the reaction CH3NC(CH3)(O)NCH3* → CH3NC(CH3)O* + CH3N* on Ru(10-15) was studied in RPBE//rev-vdW-DF2 (remark: not checked against measurements), where its ΔE of reaction with adsorbates at infinite separation equals -2.40 eV.
Within RPBE//rev-vdW-DF2, Hacac* → acac* + H* on the Mo(111) surface (Hacac: acetylacetone (enol), acac: acetylacetonate) (remark: not checked against measurements) is found to have a ΔE of reaction with adsorbates at infinite separation of -1.07 eV.